rhombohedral Sc₂InAl₂N₅ in #160
functional: r2SCAN+D3(BJ)
lowest ω_opt(Γ) (< 0 if imaginary): 110.2 1/cm
average electronic part of the relative permittivity: 7.307
n_avg (long-wavelength limit, mean over directions): 2.703
signed birefringence (n_ε − n_ω): -0.042